compound, symmetry, theory, result
AgBi2SbO6, R3, DFT (r2SCAN), conduction-band density-of-states effective mass 5.4 m_0; effective density of states for electrons at T = 300 K 3.1e+20 cm^-3; gap to the next-higher conduction band 0.57 eV; hole effective mass 4.5 m_0; hole density-of-states effective mass 17 m_0; effective density of states in the valence band at 300 K 1.8e+21 cm^-3
ordered Rb1.5K0.5F3, C2/m, DFT (r2SCAN), conduction-band density-of-states effective mass 20 m_0; effective density of states for electrons at T = 300 K 2.3e+21 cm^-3; energy distance to the next-lowest conduction band with the same spin orientation 4.58 eV; hole effective mass 3.9 m_0; hole density-of-states effective mass 18 m_0; effective density of states in the valence band at 300 K 2e+21 cm^-3
PmBr2F, R3m, r2SCAN+rVV10, conduction-band density-of-states effective mass 1.1 m_0; effective density of states for electrons at T = 300 K 2.8e+19 cm^-3; gap to the next-higher conduction band 1.10 eV; hole effective mass 1.1 m_0; hole density-of-states effective mass 1.6 m_0; effective density of states in the valence band at 300 K 5.1e+19 cm^-3
C14H11Br2N, P21, r2SCAN+rVV10, conduction-band density-of-states effective mass 12 m_0; effective density of states for electrons at T = 300 K 1e+21 cm^-3; gap to the next-higher conduction band 0.00 eV; hole effective mass 7.9 m_0; hole density-of-states effective mass 7.4 m_0; effective density of states in the valence band at 300 K 5e+20 cm^-3
KYGeS4, P21, r2SCAN+rVV10, conduction-band density-of-states effective mass 2.9 m_0; effective density of states for electrons at T = 300 K 1.3e+20 cm^-3; gap to the next-higher conduction band 0.29 eV; hole effective mass 0.92 m_0; hole density-of-states effective mass 2.0 m_0; effective density of states in the valence band at 300 K 7.4e+19 cm^-3
LiYSiO4, Pnma, DFT (r2SCAN), conduction-band density-of-states effective mass 0.60 m_0; effective density of states for electrons at T = 300 K 1.2e+19 cm^-3; gap to the next-higher conduction band 0.68 eV; hole effective mass 4.1 m_0; hole density-of-states effective mass 9.7 m_0; effective density of states in the valence band at 300 K 7.6e+20 cm^-3
C9H6Br2Cl2N4O2, P-1, r2SCAN+rVV10, conduction-band density-of-states effective mass 3.6 m_0; effective density of states for electrons at T = 300 K 1.7e+20 cm^-3; gap to the next-higher conduction band 0.13 eV; hole effective mass 3.8 m_0; hole density-of-states effective mass 3.7 m_0; effective density of states in the valence band at 300 K 1.8e+20 cm^-3
cesium gadolinium zinc oxide (CsGdZnO3), Cmcm, DFT (r2SCAN), conduction-band density-of-states effective mass 0.38 m_0; effective density of states for electrons at T = 300 K 6e+18 cm^-3; energy distance to the next-lowest conduction band with the same spin orientation 1.18 eV; hole effective mass 4.9 m_0; hole density-of-states effective mass 8.1 m_0; effective density of states in the valence band at 300 K 5.8e+20 cm^-3
barium tungsten oxide (Ba3W2O9), R-3c, DFT (r2SCAN), conduction-band density-of-states effective mass 9.7 m_0; effective density of states for electrons at T = 300 K 7.6e+20 cm^-3; gap to the next-higher conduction band 0.00 eV; hole effective mass 5.1 m_0; hole density-of-states effective mass 4.7 m_0; effective density of states in the valence band at 300 K 2.6e+20 cm^-3
barium molybdenum oxide (Ba6Mo3O14), P3, r2SCAN+U, conduction-band density-of-states effective mass 7.7 m_0; effective density of states for electrons at T = 300 K 5.3e+20 cm^-3; energy distance to the next-lowest conduction band with the same spin orientation 0.00 eV; hole density-of-states effective mass 24 m_0; effective density of states in the valence band at 300 K 3e+21 cm^-3; valence-band separation Ev1 − Ev2 within the VBM spin channel 0.00 eV
trirutile CoSb2O6, -, r2SCAN+U, conduction-band density-of-states effective mass 0.28 m_0; effective density of states for electrons at T = 300 K 3.8e+18 cm^-3; energy distance to the next-lowest conduction band with the same spin orientation 2.09 eV; hole effective mass 15 m_0; hole density-of-states effective mass 11 m_0; effective density of states in the valence band at 300 K 9.4e+20 cm^-3
PdTiTeO6, P-31c, DFT (r2SCAN), conduction-band density-of-states effective mass 21 m_0; effective density of states for electrons at T = 300 K 2.5e+21 cm^-3; energy distance to the next-lowest conduction band with the same spin orientation 0.06 eV; hole effective mass 5.2 m_0; hole density-of-states effective mass 8.0 m_0; effective density of states in the valence band at 300 K 5.6e+20 cm^-3
ZrH2Cl6, C2/c, r2SCAN+rVV10, conduction-band density-of-states effective mass 9.7 m_0; effective density of states for electrons at T = 300 K 7.6e+20 cm^-3; gap to the next-higher conduction band 0.00 eV; hole effective mass 3.1 m_0; hole density-of-states effective mass 4.1 m_0; effective density of states in the valence band at 300 K 2.1e+20 cm^-3
cesium lithium vanadium fluoride (Cs2LiV3F12), R-3, r2SCAN+U, conduction-band density-of-states effective mass 15 m_0; effective density of states for electrons at T = 300 K 1.5e+21 cm^-3; energy distance to the next-lowest conduction band with the same spin orientation 0.01 eV; spin splitting between the conduction band edges 1.23 eV; hole effective mass 36 m_0; hole density-of-states effective mass 9.6 m_0
silver palladium platinum oxide (AgPdPtO4), Imma, DFT (r2SCAN), conduction-band density-of-states effective mass 1.3 m_0; effective density of states for electrons at T = 300 K 3.7e+19 cm^-3; energy distance to the next-lowest conduction band with the same spin orientation 0.00 eV; hole effective mass 4.1 m_0; hole density-of-states effective mass 4.5 m_0; effective density of states in the valence band at 300 K 2.4e+20 cm^-3
potassium silver uranium chloride (KAg2UCl8), P-1, r2SCAN+U, conduction-band density-of-states effective mass 4.5 m_0; effective density of states for electrons at T = 300 K 2.4e+20 cm^-3; energy distance to the next-lowest conduction band with the same spin orientation 0.01 eV; spin splitting between the conduction band edges 0.53 eV; hole effective mass 4.5 m_0; hole density-of-states effective mass 5.0 m_0